Calculated properties

Ga5In3As8 (#160), R3m atomic arrangement with 38% mixed pairs | r²SCAN | lattice constant a: 4.125 Å | lattice constant c: 81.11 Å | density: 5.388 g/cm³ | mean distance to the nearest neighbour: 2.485 Å
InAl7As7P (Cm) | r²SCAN | volume: 23.2 Å³/atom
SrKP (#129) | GGA-PBEsol | hole mass (harmonic mean over directions): 0.874 m_e | elastic constant C11: 39.83 GPa | elastic constant C12: 2.05 GPa | elastic constant C13: 17.07 GPa | elastic constant C33: 34.75 GPa
Rh5HfY4 (#123), under uniaxial strain of +0.5% in the [001] direction | GGA-PBEsol | computed band gap: 0.00 eV
IrPd4Zn5 (P4/mmm) | r²SCAN | density: 11.30 g/cm³ | mean distance to the nearest neighbour: 2.609 Å | lattice constant a: 3.060 Å | lattice constant c: 14.83 Å | mean distance from the Ir site to its 8 nearest neighbours: 2.597 Å
ZnRb2GeSe4 (#132) | HSE03 | computed band gap: 0.87 eV
Al4Ni5W (#123), (001) plane strained biaxially by +3%, remaining dimensions unchanged | HSE | computed band gap: 0.00 eV
Sr2SnH8 (C2/m) | r²SCAN | density: 3.109 g/cm³ | mean distance to the nearest neighbour: 2.055 Å | lattice constant a: 9.865 Å | lattice constant b: 7.499 Å | lattice constant c: 4.621 Å | β of the conventional cell: 109.3 °
Cu2Si3 (#164) | HSE | density of states within about 0.2 eV of the Fermi level: 0.298 states/eV per atom
Rb3K3H4F2 (#5) | GGA-PBEsol | bulk modulus: 17 GPa
CO2 (Pbcn), at 6 GPa | HSE06+D3(BJ) (remark: doubtful) | hole mass (harmonic mean over directions): 2.035 m_e
Mn3PdPt2 (#156), AFM, alternating (11-20) planes | vdW-DF-C09 | computed band gap: 0.00 eV
Cu2AgPTe4 (#1) | TASK | density of states within about 0.4 eV of the Fermi level: 0.401 states/eV per atom
ZnCaGe (#194) | WC | volume: 21.1 Å³/atom
Ca3Mn2N4 (C2/m), spins ferromagnetic | WC | density of states within about 0.4 eV of the Fermi level: 0.512 states/eV per atom | spin polarisation near the Fermi level: 0.65 % | largest spin moment on one atom: 0.509 μB
InMnNb2 (#123) | r²SCAN | formation energy: 0.05 eV/atom